| Compound | Space group | Theory | Result |
|---|---|---|---|
| tetragonal GaSn₂Ge | I4̄2d, no. 122 | DFT (r2SCAN) | nearest neighbours (Ga–Sn) 2.66 Å; nearest neighbours (Sn–Ge) 2.66 Å |
| Sc3RuZn2 | Cmmm | DFT (r2SCAN) | quadrupole coupling size (Zn) 1.20 MHz; highest NQR line (Zn) 0.336 MHz |